Simulation summary

According to r2SCAN on r2SCAN+rVV10 geometries, a T-phase (P42/nmc) Hf<sub>0.5</sub>Zr<sub>0.5</sub>O<sub>2</sub> (112) film with 8 layers of metal ions and vacuum on both sides (indexed on a 3.6 × 3.6 × 5.2 Å cell, Hf and Zr in alternate planes, with 5 H2O taken up on each face per 37 Å² cell) (remark: the same calculation in r2SCAN+rVV10 missed its lab check; it may have no barrier to the lower form; only metastable) has a surface formation energy (mean of both faces, relative to the crystal and free H2O at 0 K) of -0.82 J/m2.